Simulation summary

hexagonal Pd2Ge, (10-10) face, 17.4 Å thick layer by DFT (PBEsol) → mean density of states in a window of roughly ±0.2 eV centred on EF 0.270 states/eV per atom
trigonal TiPBr (space group P3m1), 2D sheet, 5L by r2SCAN+D3(BJ)-ATM → computed bandgap energy 0.00 eV
tetragonal Li3PS4 (space group I-42m), (100) face, 11.2 Å thick layer by DFT (PBE) → average nearest-neighbor distance 2.176 angstrom, distance between the top and bottom atomic planes of the slab 10.81 angstrom, minimum interatomic distance 2.025 angstrom
monoclinic NbW2S3Se3 (space group Cm) by PBE+D3(BJ) → average spacing between neighboring layers 6.095 angstrom
monoclinic Ti2N2O (space group Cc) by DFT (PBEsol) → computed bandgap energy 1.41 eV
alpha-Si3N4 (space group P31c), O at the N position (O_N) (site 2 of 4), 1/16 substitution by mBJ → net spin magnetisation per cell 0.944 Bohr magnetons, maximum site-projected spin moment 0.082 Bohr magnetons
beta-Sn3N4 (space group P63/m), (0001) face, 3.5 Å thick layer by PBEsol+D3 → CBM depth below vacuum 4.82 eV
MnP-type PdGe, (010) face, 5.4 Å thick layer by revPBE → electron work function 4.19 eV
chalcostibite CuSbS2 (space group Pnma), (100) face, 6.0 Å thick layer by DFT (PBE) → computed bandgap energy 0.27 eV [lab value: bulk CuSbS2 (Pnma): band gap = 1.5 eV]
orthorhombic tin zinc oxide (Sn3ZnO4) (space group Pmm2), 2D sheet, 1 layer thick by DFT-LDA (remark: doubtful: it relaxed to a cell whose proportions differ from the given one's by over 8%) → computed direct band gap 2.837 eV
trigonal niobium bismuth chloride (NbBiCl) (space group P3m1), 2D sheet, 2L by r2SCAN meta-GGA (remark: doubtful) → electron work function 3.85 eV
orthorhombic palladium nickel germanide (PdNiGe2) (space group Pmn21), (100) face, 3.5 Å thick layer by DFT (PBEsol) → average nearest-neighbor distance 2.442 angstrom, distance between the top and bottom atomic planes of the slab 2.694 angstrom, minimum interatomic distance 2.442 angstrom
FeB-type TiSi, (001) face, 9.9 Å thick layer by r2SCAN meta-GGA → γ_surf 2.58 J m-2
tetragonal ordered Al0.6Ga0.4P (space group I-4m2) by PET-OMAD-S (machine-learned potential) → highest Γ-point phonon frequency of the simulation cell 468.8 cm^-1
Sn3Ge4Si5 (space group P3m1), neutral Si vacancy (site 4 of 5), 36-atom cell by RPBE → maximum site-projected spin moment 0.000 Bohr magnetons
rhombohedral ordered ZnS0.2Se0.4Te0.4 (space group R3m), (11-20) face, 4.1 Å thick layer by DFT-LDA → ionisation energy 5.83 eV
monoclinic yttrium indium gallium nitride (YIn2GaN4) (space group Cm), (010) face, 5.4 Å thick layer by r2SCAN+D3(BJ) → ionisation energy 4.56 eV
rhombohedral zirconium niobium carbide (ZrNb3C4) (space group R-3m), (11-20) face, 4.8 Å thick layer by PET-OMAD-S (machine-learned potential) → γ_surf 3.47 J m-2
monoclinic calcium zinc phosphide (CaZn2P2) (space group C2/m), Si at the P position (Si_P), 12.5% Si doping, +1.5% biaxial strain in the (11-20) plane by DFT (PBEsol) → a 7.009 angstrom, lattice parameter b 3.952 angstrom, c 6.833 angstrom, mean distance between the dopant and its 4 nearest neighbours 2.437 angstrom, volumetric strain based on volume per atom -0.180 %
monoclinic Si2CO6 (space group C2), neutral O vacancy (V_O) (site 3 of 3), 36-atom host supercell, chemical potentials taken from the elemental phases by PBE+D4 (remark: doubtful: it includes the strain energy of another functional's geometry) → energy of formation 5.35 eV
Pb6TeS2Se3 (space group Cm) by DFT (PBE) (remark: doubtful) → me* 0.19 m0
SnGeSe4 (space group P2/m), sheet, 1 layer by PBE+D3(BJ) → E_f -0.16 eV per atom
tetragonal Fe-Co-Ag compound Fe2Co3Ag3 (space group P4mm) by DFT (PBE) → mean density of states in a window of roughly ±0.4 eV centred on EF 0.842 states/eV per atom, spin polarization near the Fermi level -58.26 %, maximum site-projected spin moment 2.828 Bohr magnetons
cubic Co-Cu-Al compound CoCuAl (space group F-43m), (110) face, 7.9 Å thick layer by DFT (PBEsol) (remark: doubtful: it includes the strain energy of another functional's geometry) → γ_surf 1.37 J m-2
WC-type ZrTe, (11-20) face, 11.4 Å thick layer by DFT (PBEsol) → mean density of states in a window of roughly ±0.2 eV centred on EF 0.598 states/eV per atom
triclinic Bi2VSbO8 (space group P-1) by SevenNet-0 (machine-learned potential) → incompressibility 102 GPa
rock-salt RbCl (space group Fm-3m), (001) face, 9.8 Å thick layer by DFT (PBEsol) → computed direct band gap 4.796 eV [lab value: bulk RbCl (NaCl type, Fm-3m): band gap = 8.2 eV]
zinc-blende InAs (space group F-43m), (110) surface, 17.2 Å film by AM05 → CBM depth below vacuum 4.35 eV [lab value: electron affinity = 4.9 eV (single crystal, (110) face, photoelectric threshold minus gap)]
hexagonal Ti4InC2Sb (space group P-6m2), (11-20) face, 4.8 Å thick layer by DFT-LDA (remark: doubtful: it includes the strain energy of another functional's geometry) → γ_surf 2.24 J m-2
trigonal cobalt nickel silicide (CoNi2Si6) (space group P-3m1), neutral Si antisite on the Ni site (Si_Ni), supercell of 36 atoms by DFT (PBEsol) → average nearest-neighbor outward relaxation at the defect site 0.095 angstrom, displacement d_max of the most displaced host atom 0.103 angstrom
monoclinic ordered TiGe0.25Si1.75 (space group C2), Al at the Si position (Al_Si) (site 5 of 5), 14.3% Al doping by DFT (PBEsol) → mean density of states in a window of roughly ±0.4 eV centred on EF 0.450 states/eV per atom
orthorhombic Fe-Pt-Pd compound Fe2PtPd (space group Pmmm) by DFT-LDA (remark: doubtful: it includes the strain energy of another functional's geometry) → E_f -0.09 eV per atom